First-principles data

formula	system	method	remark	result
clean (111) facet of bixbyite-structured In2O3	surface In atom (bonded to 5 O, and to N of the adsorbate; 1.0 Å below the adsorbate-free surface's top heavy atom; one of 2 alike) beside intact adsorbed SiMe2(NMe2)2, coverage 0.56 per nm²	PBEsol ΔSCF on r2SCAN+rVV10 geometries	its lab check passed, but had no case like this	In 3d5/2 BE shift from the substrate signal 0.10 eV
TiN(111) with a complete NH monolayer at the would-be N positions	In atom (in C2H6In; bonded to 2 C, and to 2 N of the surface) of the adsorbed product of the step N-H* + InMe3 → N-InMe2* + CH4, coverage 1.08 per nm²	r2SCAN ΔSCF on r2SCAN+rVV10 geometries	not checked against measurements; an idealized termination; the product may have lower forms; the hole is probably overscreened in this small cell	work-function-corrected In 3d5/2 core-level shift relative to In bonded to 3 C in gaseous InMe3 (adsorbate-free surface Φ added) -3.31 eV; final-state (screening) part of the In 3d5/2 shift (relative to In bonded to 3 C in gaseous InMe3, after adding the adsorbate-free surface's work function) -2.22 eV
Ge(100)-(2×1), with one SH and one H on each dimer, and every SH on the same side of the row	In atom (in C2H6In; bonded to 2 C, and to 2 S of the surface) of the adsorbed product of the step S-H* + InMe3 → S-InMe2* + CH4, coverage 0.78 per nm²	PBEsol ΔSCF on r2SCAN+rVV10 geometries	not checked against measurements; the product may have lower forms	In 3d5/2 binding energy shift relative to In bonded to 3 C in gas-phase trimethylindium -1.26 eV
clean W(110)	In atom (in C2H6In; bonded to 2 C, and to 4 W of the surface) of the adsorbed product of the step InMe3 → InMe2* + Me*, coverage 0.88 per nm²	r2SCAN ΔSCF on r2SCAN+rVV10 geometries	not checked against measurements; the product may have lower forms	work-function-corrected In 3d5/2 core-level shift relative to In bonded to 3 C in gaseous InMe3 (adsorbate-free surface Φ added) -2.15 eV; initial-state part of the In 3d5/2 shift (relative to In bonded to 3 C in gaseous InMe3, after adding the adsorbate-free surface's work function) 0.89 eV; final-state (screening) part of the In 3d5/2 shift (relative to In bonded to 3 C in gaseous InMe3, after adding the adsorbate-free surface's work function) -3.04 eV